With LAK on r²SCAN geometries, we obtain for an O atom (bonded to 3 In and 1 Zn; 3.42 Å from the defect) at an O vacancy (charge 0; the missing O was bonded to 1 In and 2 Zn; nearest metals Zn at 1.6 Å, In at 1.6 Å, Zn at 1.9 Å, Ga at 3.4 Å and Ga at 3.6 Å) in non-crystalline In–Ga–Zn oxide with [In]:[Ga]:[Zn] = 1:2:1 (remark: such values missed their lab check; a learned potential made the glass) a C_Q (e²qQ/h) of ¹⁷O of -0.97 MHz.
Calculations on rupture of the Ga–O linkage of Ga(OH)$_2$(H$_2$O)-OGa(OH)$_2$(H$_2$O) (a molecular model of Ga$_2$O$_3$) in water on attack by HO$_2$⁻ (whose O–O linkage stays intact) (extra explicit waters: 3, etchant: 1 M, path: new group binds to the metal first) with PBE0-D3(BJ)/SMD//B3LYP-D4 (remark: this method missed its lab check; the metal has fewer neighbors than in many solids, so may react far more easily than its film; the metal may hold too few waters; ωB97M-V's barriers on metals are below measured ones; forms with a further bridge, which can be much lower, were left out) yield a log10 of the per-bond transition state theory rate in s⁻¹ at 25 °C in 1 M etchant of 4.8.
With RPBE on r²SCAN geometries, we obtain for interstitially incorporated Mo in amorphous Ta$_{50}$C$_{25}$N$_{25}$ (starting positions at the largest voids, after relaxation, mean over sites) (remark: not checked against measurements; a learned potential made the glass; an estimate, as the glass settled further at some sites; the glass settled further at some sites) an E$_{sol}$ vs. bulk Mo of 0.38 eV.
With r²SCAN ΔSCF on r²SCAN+rVV10 geometries, we obtain for a Br atom (bonded to Ta; Br-Ta 2.48 Å; one of 4 alike) of intact adsorbed TaBr5 on hydroxylated α-cristobalite SiO$_2$(101) (single silanols, 4.9 OH/nm²) (adsorbed at an areal density of 0.61/nm²) (remark: not checked against measurements) a Br 3d5/2 CLS relative to gas-phase TaBr$_5$ (Br bonded to Ta, averaged over 5 atoms) of -1.29 eV, a ΔE$_{IS}$(Br 3d5/2) relative to Br bonded to Ta in gaseous TaBr$_5$, averaged over 5 such Br atoms of -0.63 eV and a CLS_FS of Br 3d5/2 with respect to Br bonded to Ta in gaseous TaBr$_5$, a mean over 5 such atoms of -0.66 eV.
With r²SCAN+rVV10, we obtain for one Ag atom adsorbed on a monolayer of h-BN (remark: this method missed its lab check on metal adatoms) an adatom adsorption energy, E$_{ads}$ = E(slab+atom) − E(slab) − E(atom) of -0.294 eV.
With r²SCAN + T-matrix and Boltzmann transport, we obtain for a titanium atom occupying a gallium lattice site (TiGa) in cubic GaAs (charge state -1, 2 unpaired electrons, free-carrier scattering neglected, defect concentration 1 × 10²⁰ cm⁻³) (remark: this method missed its lab check on dopants that give free carriers; the defect's scattering is probably a little low; leaves out scattering by the defect's spin or reorientation) an average defect scattering rate of 0.5 THz phonons from the force-constant difference alone of 0.044 ns⁻¹, an average defect scattering rate of 1 THz phonons from the force-constant difference alone of 0.88 ns⁻¹, an average defect scattering rate of 1.5 THz phonons from the force-constant difference alone of 8.1 ns⁻¹, an average defect scattering rate of 2 THz phonons from the force-constant difference alone of 47 ns⁻¹, an average defect scattering rate of 3 THz phonons from the force-constant difference alone of 28 ns⁻¹ and an average defect scattering rate of 4 THz phonons from the force-constant difference alone of 2.3 ns⁻¹.
With DFT-r2SCAN, we obtain for an In atom (bonded to 5 O and 1 H; to 5 O without the defect; 1.96 Å from the defect) at an O vacancy with one H 3.5 Å away (charge -1; as H on metal; the missing O was bonded to 2 In and 1 Zn; the metals nearest to the vacant site are In at 1.6 Å, Zn at 1.7 Å, Zn at 1.8 Å, In at 3.6 Å and Zn at 4.0 Å) in non-crystalline In–Ga–Zn oxide with [In]:[Ga]:[Zn] = 2:1:2 (remark: such values missed their lab check, which had only other elements; a learned potential made the glass; metals trap two of the electrons, and in HSE06 such forms are almost never as stable as charge +1) a ¹¹⁵In quadrupolar coupling constant C_Q of -118 MHz and a quadrupolar asymmetry parameter η$_Q$ of 0.15.
With DFT-r2SCAN, we obtain for AlSb (F-43m) with Mg on 1.56% of the Al sites (2.7×10²⁰ cm⁻³) (periodic array of neutral dopants, at the undoped r2SCAN+rVV10 lattice, no spin-orbit coupling) (remark: the same calculation in HSE06 missed its lab check) a calculated band-gap change ΔE$_g$ for jellium hole doping of the pure host to the same carrier concentration of 0.009 eV, a conductivity effective mass of the undoped host with an equal hole concentration in jellium of 0.401 mₑ and an unscreened plasma energy of the pristine host with as many holes and a uniform compensating background charge of 0.959 eV.
Calculations on substitutional N on an O site near the amorphous SiO$_2$/amorphous InGaZnO$_4$ interface (interface 1, depth 5.5 Å into a-SiO$_2$, 2 silicon neighbors) with TASK (remark: one site in one model; shallow levels aren't counted; includes a wider rearrangement of the stack; a charge that is stable in HSE06 wasn't tried in r2SCAN) yield a lowest-formation-energy charge state with the Fermi level at the valence band edge of amorphous InGaZnO$_4$ of 3 e and a stable charge state with the Fermi level at the conduction band minimum of a-InGaZnO$_4$ of -1 e.
Calculations on Mn on Hf's site in HfSiO4 in I41/amd (net spin 4 μB at charge +1 and 3 μB at charge 0) with DFT-HSE06 (remark: the spin is unsure; such values missed their lab check) yield an emission bandwidth at 0 K for electron capture by a center of charge +1 of 0.59 eV.
Calculations on Gd on Ti's site in tetragonal BaTiO3 in P4mm with DFT-r2SCAN (remark: the perfect host is probably unstable at 0 K) yield a nearest-neighbor Gd-O distance (charge state +1) of 2.17 angstrom, a displacement of Gd from the lattice site in charge state +1 of 0.10 angstrom, a nearest-neighbor Gd-O distance (charge state 0) of 2.17 angstrom, a displacement of Gd from the lattice site in charge state 0 of 0.08 angstrom, a nearest-neighbor Gd-O distance (charge state -1) of 2.18 angstrom and a displacement of Gd from the lattice site in charge state -1 of 0.09 angstrom.
Calculations on the recoil ejection of GeH from the surface of Ge(100)-(2×1) in the aligned arrangement of OH and H, one of each per dimer, the OH all on the same side of the row (GeH with 3 Ge-Ge bonds to the surface given a translational kick straight out along the normal, its Ge starting 2.12 Å under the highest atom, in a 1.28 nm² cell at 0 K) with PBEsol on r²SCAN geometries (remark: the same calculation in r2SCAN missed its lab check on differences between elements' cohesive energies) yield an unrelaxed removal energy of neutral GeH (all atoms fixed) of 5.56 eV.
Calculations on polar Pca2₁ ZrO$_2$ containing Y on 12.5% of cation sites together with compensating O-site vacancies on 3.12% of O sites ((001) growth plane, -2% biaxial strain, disorder represented by a single quasi-random Zr$_{28}$Y$_4$O$_{62}$ supercell) with DFT-r2SCAN (remark: not checked against measurements; a more distorted form of the stress-free polar phase is lower) yield a calculated band gap (counting any defect levels) of 3.96 eV.
With DFT (LDA), we obtain for co-substituted layered hexagonal Al$_{0.75}$Sc$_{0.25}$N (no buckling allowed) with Hf at a cation fraction of 4.17% and C at an anion fraction of 4.17% (fully relaxed, single Al$_{34}$Sc$_{12}$Hf$_2$C$_2$N$_{46}$ SQS) (remark: not checked against measurements) an energy referenced to the wurtzite polymorph of 60.3 meV per formula unit.
Calculations on the complex formed by an oxygen monovacancy and a niobium atom occupying a hafnium lattice site (VO–NbHf) in monoclinic HfO$_2$ (charge -2, spin 1/2, on the O site with 4 Hf at a mean 2.20 Å, about C1 symmetry, nucleus: Hf with 6 O at 2.01 to 2.31 Å, 3.1 Å from the atom with the most spin) with r²SCAN on HSE06 geometries (remark: hardly checked against measurements for such a metal; the isotropic part lacks core polarization) yield a ¹⁷⁷Hf isotropic hyperfine parameter a$_{iso}$ of -18.9 MHz and a ¹⁷⁷Hf anisotropic hyperfine parameter b (A∥ = a + 2b) of 0.59 MHz.
With LAK on r²SCAN geometries, we obtain for an O atom (bonded to 3 In and 1 Ga; 3.96 Å from the defect) at interstitial H (charge +1; as a hydroxyl; nearest metals Ga at 2.4 Å, In at 2.6 Å, Ga at 2.8 Å, Ga at 2.9 Å and In at 3.0 Å) in amorphous In-Ga oxide (In:Ga = 2:1) (remark: such values missed their lab check; a learned potential made the glass; the sign means little, as η is near 1) a C_Q (e²qQ/h) of ¹⁷O of -1.87 MHz.
With r²SCAN+rVV10 on rescaled rev-vdW-DF2 geometries, we obtain for a layer of atomic F on the Al/Ru-terminated RuAl(110) surface (10.5 F atoms/nm²) (remark: the same calculation in rev-vdW-DF2 missed its lab check on pure metals; the slab may have a lower magnetic state; metastable, as a structure with a displaced host atom lies over 1 eV lower) a mean E$_{ads}$ per F from HF(g) with release of ½ H$_2$(g), negative for exothermic adsorption of -1.05 eV.
With LDA on r²SCAN+rVV10 geometries, we obtain for a wurtzite Al$_{0.67}$Sc$_{0.33}$N(0001) thin-film capacitor with its top and bottom Al(111) electrodes shorted together (8 cation planes thick, ordered alloy with zigzag chains of the rarer cation, fcc Al strained to fit the film, abrupt single-domain model, polarized from bottom to top, with one N vacancy in the layer of cation plane 7 from the bottom, one per 55 Å², neutral cell) (remark: not checked against measurements; an electrode reconstructed) an uncorrected vacancy formation energy referenced to N$_2$ at 0 K of 4.66 eV.
With ωB97X-D3(BJ), we obtain for the gas-phase ligand transfer Mo(allyl)Cp(CO)2 + TiCl$_4$ → MoCpCl(CO)2 + Ti(CH$_2$CHCH$_2$)Cl$_3$ a length of the newly formed Mo–Cl bond in the first product of 2.31 angstrom, a Mayer bond order of the first product's new molybdenum–chlorine bond of 0.99, a Hirshfeld stockholder charge on the first product's molybdenum atom of 0.41 e, a new Ti–C bond length in the second product of 2.15 angstrom, a Mayer bond order of the new Ti-C bond in the second product of 1.73 and a charge on the titanium centre in the second product by Hirshfeld partitioning of 0.38 e.
With PBEsol at r²SCAN's lattice, we obtain for La on Zr's site next to interstitial H in HfZrO4 in Pc (polar orthorhombic phase, Hf and Zr in alternate (001) planes, charge -2, C1 symmetry, local vibrational mode: the highest of 3) a harmonic wavenumber for a supercell of 96 lattice sites with single-k-point sampling of 1374 1/cm.
Calculations on the gas-phase abstraction Mo(PhMe)2 + CH3 → Mo(cyclo[C(CH2)CHCHCHCHCH])(PhMe) + CH4 with transition-state theory with Eckart tunneling on ωB97M-V//ωB97X-D3(BJ) (remark: not checked against measurements) yield a log10 of the high-pressure-limit rate constant (cm³ molecule⁻¹ s⁻¹) at 100 °C of -19.4, a log10 of the high-pressure-limit rate constant (cm³ molecule⁻¹ s⁻¹) at 200 °C of -18.3, a log10 of the high-pressure-limit rate constant (cm³ molecule⁻¹ s⁻¹) at 300 °C of -17.4 and a log10 of the high-pressure-limit rate constant (cm³ molecule⁻¹ s⁻¹) at 400 °C of -16.7.
With r²SCAN+rVV10, we obtain for a metal-ferroelectric-metal stack of (001)-oriented P4mm PbTiO$_3$ and Ag(001) electrodes at zero bias (16 cation planes thick, ending in TiO2 below and PbO above, fcc Ag strained to fit the film, abrupt single-domain model, polarized toward the top interface, reached by spontaneous reversal from the opposite polarity, at the interface that the polarization points away from) (remark: not checked against measurements; the electrode is strained by up to 5.0%; the film reconstructed here) an interlayer spacing between the last cation layer of the film and the first electrode layer of 2.57 angstrom, a buckling of the first electrode layer of 0.02 angstrom, an electrode Bader charge (half nearest the interface) of 2.31 e/nm², a ⟨q$_{Bader}$⟩ of the film's outermost O atoms of -1.19 e and a maximum vertical offset Δz of the film's O from its outermost cations (positive toward the electrode) of 0.34 angstrom.
Calculations on an O atom (bonded to 2 Ga and 1 Zn; 3.09 Å from the defect) at an O vacancy with one H 2.2 Å away (charge -1; as H on metal; the missing O was bonded to 1 Ga and 2 Zn; the metals nearest to the vacant site are Zn at 1.6 Å, Ga at 1.7 Å, Zn at 1.7 Å, Zn at 2.7 Å and Zn at 3.3 Å) in a-InGaZnO$_4$ with DFT-r2SCAN (remark: not checked against measurements; a learned potential made the glass; it may ionize in a larger cell; metals trap two of the electrons, and in HSE06 such forms are almost never as stable as charge +1; without the cell's charged background, about 0.2 eV higher per unit of positive charge; with the core hole its sign may differ) yield an initial-state O 1s core-level binding energy shift relative to the O average in the defect-free film of -0.08 eV and an O 1s binding energy shift without final-state effects, relative to the same atom in the absence of the defect of -0.46 eV.
With DFT-r2SCAN, we obtain for a Ga atom (bonded to 4 O; 3.68 Å from the defect) at interstitial H (charge -1; as H on metal; nearest metals Ga at 1.6 Å, Ga at 2.0 Å, Ga at 3.1 Å, Ga at 3.6 Å and Ga at 3.6 Å) in a-Ga$_2$O$_3$ (remark: such values missed their lab check; a learned potential made the glass; usually not the lowest form at this charge) a ⁷¹Ga C_Q of -17.7 MHz and a quadrupolar asymmetry parameter η$_Q$ of 0.36.